NiRhY$_{4}$ [#15] by DFT (r2SCAN) → resistivity–mean free path product along the worst axis 41.9 ×10⁻¹⁶ Ω m²
Ge$_{2}$IrLa$_{5}$N [#36] by DFT (r2SCAN) → resistivity–mean free path product along the worst axis 86.4 ×10⁻¹⁶ Ω m², transport spin polarization P$_{t}$ 10 %
AuBaPdSb$_{2}$ [#11] by r²SCAN+rVV10 → resistivity–mean free path product along the worst axis 39.6 ×10⁻¹⁶ Ω m²
AgAs$_{4}$La$_{2}$Pt$_{3}$ [#115] by DFT (r2SCAN) → resistivity–mean free path product along the worst axis 52.5 ×10⁻¹⁶ Ω m²